With r2SCAN on r2SCAN+rVV10 geometries, we obtain for a C atom (in CO2; bonded to 2 O, and to O of the surface) of reacted CO2 (turned into CHO3 (with OH from the slab, on In and Zn)) on OH-terminated amorphous InGaZnO4 (6.9 OH nm⁻²) (coverage = 0.86/nm2) (remark: one small patch, and a learned potential made the glass; the surface is metastable, as it has a lower form; other products may be lower) a Q_Bader of C (ground state) of 2.31 e.